| Formula | System | Theory | Remark | Interlayer shear mode of rigid layers [cm-1] |
|---|---|---|---|---|
| bilayer ZnCl₂ in the CdI₂ structure, parallel, AbC AbC stacked | stacking listed bottom to top, anions in uppercase | r2SCAN+rVV10 | rough, as the fitted sliding curve is poor | 17.4 |